Q: What does r²SCAN with spin–orbit coupling give for free carriers (electrons) in BaSi7N10 in Pc, monoclinic?
A: The maximum PF/τ at room temperature is 4.3 ×10¹⁰ W/(m K² s), the maximum PF/τ at 600 K is 10 ×10¹⁰ W/(m K² s) and the maximum PF/τ at 900 K is 16 ×10¹⁰ W/(m K² s).